Q: What does LAK on r2SCAN geometries give for a Ga atom (neighbours O at 1.85, 1.88, 2.02 and 2.09 Å; H at 1.68 Å; nearest metal Zn at 3.13 Å; 1.68 Å from the defect) at an O vacancy holding one H (charge -1; as H on metal; the missing O was bonded to 1 In, 1 Ga and 1 Zn; nearest metals Zn at 1.5 Å, Ga at 1.9 Å, In at 2.2 Å, Zn at 2.7 Å and In at 3.1 Å) in a-InGaZnO4 at a low density of 5.24 g/cm³ (remark: such values missed their lab check; a learned potential made the glass; metals trap two of the electrons, and in HSE06 such forms are almost never as stable as charge +1; the sign means little, as η is near 1)?
A: The C_Q(⁷¹Ga) is -12.6 MHz and the asymmetry parameter of the nuclear quadrupole interaction is 0.93.